Simulation summary

Formula	Space group	System	Functional	Remark	Result	measured
Zn3CdSn2O6	P4mm	-	rev-vdW-DF2	-	density of states within about 0.4 eV of the Fermi level 0.049 states/eV per atom	-
Cu₂MnSiS₃Se	Cm	P = 7.5 GPa	HSE06	-	net moment 0.62 μB/atom	-
3C-Ag	-	-	PBEsol	-	density 10.77 g/cm³; mean distance to the nearest neighbour 2.866 Å; lattice constant a 4.053 Å; mean distance from the Ag site to its 12 nearest neighbours 2.866 Å	density 10.5 g/cm³ (cubic close-packed), a = 4.09 Å (fcc)
Sr₂BiI	P4/mmm	-	PET-OMat-S (machine-learned potential)	-	energy of formation -1.21 eV/atom	-
InSiO₃	P3̄1m	with the lattice vectors of InGeO₃	PBEsol	-	hole mass (harmonic mean over directions) 1.003 m_e; shear modulus (Hill average) 51.68 GPa; Young's modulus (Hill average) 128.8 GPa; elastic constant C11 191.0 GPa; elastic constant C12 64.23 GPa	-
CuGaP₂Se₆	P3̄1c	-	OFR2	doubtful: it includes the strain energy of another functional's geometry	energy of formation -0.20 eV/atom	-
ScWO₄	Cmmm	-	r2SCAN-L	-	volume 11.7 Å³/atom	-
Y3AlTe6	R-3	at 1 GPa	MACE-MPA-0 (machine-learned potential)	-	volume 32.3 Å³/atom	-
SmMn₂Sn₂	I4/mmm	-	PET-OMat-S (machine-learned potential)	-	energy of formation -0.19 eV/atom	-
Cs2UO4	Cmmm	+2% uniaxial strain along [100]	PBEsol+U	-	volume 26.4 Å³/atom	-
Y₆Sc₂CN	P4/mmm	-	OFR2	-	volume 23.9 Å³/atom	-
Nb₂MnRu₃	P4/mmm	-	mBEEF	not the ground state	density of states within about 0.2 eV of the Fermi level 0.470 states/eV per atom; spin polarisation near the Fermi level 3.75 %; largest spin moment on one atom 3.914 μB	-
Fe₂Ru₉Cu	P4/mmm	(001)-plane biaxial strain: -0.75%	PBEsol	-	density of states within about 0.4 eV of the Fermi level 1.154 states/eV per atom; spin polarisation near the Fermi level -4.29 %; largest spin moment on one atom 0.758 μB; energy relative to the unstrained cell 1.785 meV/atom; mean in-plane stress, positive in tension -3.241 GPa	-
Al₂SnTe	I4̄2d	with the lattice vectors of Al₂SnSe	r2SCAN	doubtful: two programs disagree under PBEsol	mean electron mass 0.36 m_e	-
Sc₄C₂SbAs	P6̄m2	-	LDA	doubtful: it includes the strain energy of another functional's geometry	energy of formation -0.86 eV/atom	-
Mg₂HgSSe₂	Cmc2₁	-	SevenNet-l3i5 (machine-learned potential)	-	volume 26.9 Å³/atom	-